We ran LAK on r2SCAN geometries on a Ga atom (bonded to 4 O; 2.87 Å from the defect) at interstitial H (charge -1; as H on metal; nearest metals Ga at 1.8 Å, In at 2.0 Å, Zn at 2.3 Å, Ga at 2.9 Å and In at 3.2 Å) in amorphous InGaZnO4 (remark: such values missed their lab check; a learned potential made the glass; usually not the lowest form at this charge; includes a lasting rearrangement of the glass) and found that its C_Q (e²qQ/h) of ⁷¹Ga is 16.8 MHz.